Within PBEsol, Si: silicon with 3 B and 1 Ga added, and 3 Si removed, in charge state −1, structure b163b7 is found to have an E − E_initial of -0.93 eV.